Calculated properties

Crystal; System; Theory; Remark; Result
H/Mo(100) with 1.3 H atoms nm⁻² adsorbed on the originally clean surface; A = 0.79 nm² per surface cell; rev-vdW-DF2//r²SCAN+rVV10; "r2SCAN+rVV10 missed its lab check on level shifts; r2SCAN+rVV10's magnetism here may be an artefact"; "work function 4.48 eV; change in work function from the unmodified surface 0.12 eV"
an adlayer of CH on Al-terminated Ni2Al3(10-11); 1.21 nm² cell; rev-vdW-DF2; -; "work function (0.8 per nm²) 3.75 eV; mean Bader charge per adsorbate (0.8 per nm²) -2.29 e; work function (4.1 per nm²) 3.44 eV; mean Bader charge per adsorbate (4.1 per nm²) -2.25 e; work function (5.0 per nm²) 3.51 eV; mean Bader charge per adsorbate (5.0 per nm²) -2.20 e"
adsorbed layer of O atoms on Rh(100); lateral cell area: 1.16 nm²; rev-vdW-DF2; -; "work function (0.9 per nm²) 5.44 eV; mean Bader charge per adsorbate (0.9 per nm²) -0.81 e; work function (2.6 per nm²) 5.58 eV; mean Bader charge per adsorbate (2.6 per nm²) -0.81 e"
atomic Ru adlayer on Al/Ru-terminated RuAl(110); lateral cell area: 1.01 nm²; rev-vdW-DF2; lies above a mixture of thinner and denser layers in rev-vdW-DF2; "work function (13.8 per nm²) 5.17 eV; mean Bader charge per adsorbate (13.8 per nm²) -0.30 e"
initially bare cubic TaN(100), after replacing 5.2 N per nm² by 2 O each; 0.77 nm² cell; r²SCAN+rVV10; "a rebuilt layer, which a real surface needn't reach; the slab may be too thin; the starting surface has a lower form"; "work function 5.04 eV; change in work function from the unmodified surface 1.92 eV"